Sr5Cu2O8 (I4/mmm), neutral O vacancy, 45-atom cell, from the pure elements
functional: DFT-r2SCAN
defect formation energy: 2.71 eV

orthorhombic In2GaP3 (indium gallium phosphide) (Pmm2), neutral vacancy on the Ga sublattice, 24-atom simulation cell, with respect to the elemental phases
functional: DFT-HSE06
remark: doubtful: it includes the strain energy of another functional's geometry
defect formation energy: 5.35 eV

monoclinic LaRhSi2 (lanthanum rhodium silicide) (P2_1/m), neutral vacancy on the Si sublattice (6-fold site), 32-atom simulation cell, with respect to the elemental phases
functional: r2SCAN+rVV10
remark: doubtful: it includes the strain energy of another functional's geometry
defect formation energy: 1.50 eV

tetragonal Cd5 Se4 Te1 (I-4), neutral interstitial Te, 30-atom simulation cell, with respect to the elemental phases
functional: DFT-PBEsol
defect formation energy: 1.88 eV

triclinic As3 In6 P2 Sb1 (P1), neutral vacancy on the P sublattice (site 2 of 2), 24-atom simulation cell, with respect to the elemental phases
functional: BEEF-vdW
remark: doubtful: it includes the strain energy of another functional's geometry
defect formation energy: 1.82 eV

trigonal Hf4 S6 Se4 Zr1 (P3m1), neutral Se antisite on the S site (site 1 of 6), 45-atom simulation cell, with respect to the elemental phases
functional: PET-MAD-S 1.6 (machine-learned potential)
remark: doubtful: it includes the strain energy of another functional's geometry
defect formation energy: 0.47 eV

orthorhombic CrAs2 (chromium diarsenide) (Pnn2), neutral interstitial O atom, arsenic-rich, 36 atoms/cell
functional: DFT-r2SCAN
remark: doubtful: it includes the strain energy of another functional's geometry
defect formation energy: -0.24 eV

orthorhombic As3 In4 N1 (Amm2), neutral vacancy on the As sublattice (site 2 of 2), 32-atom simulation cell, with respect to the elemental phases
functional: DFT-r2SCAN
defect formation energy: 1.34 eV

PtNi3GeSi3 (R3), neutral Si vacancy, 32-atom cell, from the pure elements
functional: DFT-PBEsol
defect formation energy: -0.71 eV

hexagonal Y3PtAl3Ge2 (yttrium platinum aluminum germanide) (P-62m), neutral interstitial O atom, 27-atom simulation cell, with respect to the elemental phases
functional: DFT-PBEsol
defect formation energy: -2.99 eV

TiTa2Nb5 (I4/mmm), neutral Ti-on-Nb antisite (next to 8 Nb), 32-atom cell, from the pure elements
functional: DFT-HSE06
remark: doubtful: it includes the strain energy of another functional's geometry
defect formation energy: 0.36 eV

tetragonal TaRhZn2 intermetallic (P4mm), neutral vacancy on the Ta sublattice, 32-atom simulation cell, with respect to the elemental phases
functional: r2SCAN+D3(BJ)
defect formation energy: 2.33 eV

Zr2Ti2GeSi (P4mm), neutral Ti-on-Zr antisite (next to 1 Ge and 4 Si), 24-atom cell, from the pure elements
functional: DFT-r2SCAN
defect formation energy: 0.71 eV

Mo4 Nb1 S1 Se9, neutral vacancy on the Se sublattice (site 2 of 5) in a sheet, 30-atom simulation cell, with respect to the elemental phases
functional: r2SCAN+SOC
remark: doubtful: it includes the strain energy of another functional's geometry
defect formation energy: 2.85 eV

rhombohedral V2ZnN (vanadium zinc nitride) (R-3m), neutral vacancy on the N sublattice, 28-atom simulation cell, with respect to the elemental phases
functional: PET-OMat-S (machine-learned potential)
defect formation energy: 2.91 eV

rhombohedral Sc4NiCu2Ga intermetallic (R-3m), neutral vacancy on the Ga sublattice, 32-atom simulation cell, with respect to the elemental phases
functional: DFT-r2SCAN
defect formation energy: 2.05 eV

rhombohedral Ca2RhZn3 intermetallic (R-3m), neutral Rh antisite on the Ca site, 24-atom simulation cell, with respect to the elemental phases
functional: DFT (LDA)
remark: doubtful: it includes the strain energy of another functional's geometry
defect formation energy: 0.83 eV

trigonal S1 Sb2 Sc3 (P-3m1), neutral vacancy on the Sb sublattice, 24-atom simulation cell, with respect to the elemental phases
functional: DFT-HSE06
remark: doubtful: it includes the strain energy of another functional's geometry
defect formation energy: 3.14 eV

trigonal Hf1 S1 Se3 Ta1 (P3m1), neutral interstitial S, 24-atom simulation cell, with respect to the elemental phases
functional: SevenNet-0 (machine-learned potential)
remark: doubtful: it includes the strain energy of another functional's geometry
defect formation energy: 1.03 eV

rhombohedral PdCu intermetallic (R-3m), neutral vacancy on the Cu sublattice, palladium-rich, 32 atoms/cell
functional: DFT-PBEsol
defect formation energy: 1.22 eV

orthorhombic Au5Ag intermetallic (Amm2), neutral interstitial H atom, silver-rich, 36 atoms/cell
functional: SevenNet-0 (machine-learned potential)
defect formation energy: 0.70 eV

NbCo2Sn (Pmma), neutral Sn vacancy (14-fold site), 32-atom cell, from the pure elements
functional: DFT-HSE06
remark: doubtful: it includes the strain energy of another functional's geometry
defect formation energy: 2.66 eV

Ga1 In5 Se5 Te1, neutral vacancy on the In sublattice (site 3 of 5) in a sheet, 36-atom simulation cell, with respect to the elemental phases
functional: DFT (LDA)
remark: doubtful: it includes the strain energy of another functional's geometry
defect formation energy: 2.26 eV

MgRuNiGa (F-43m), neutral Ni vacancy, 32-atom cell, from the pure elements
functional: DFT-HSE06
remark: doubtful: it includes the strain energy of another functional's geometry
defect formation energy: 1.52 eV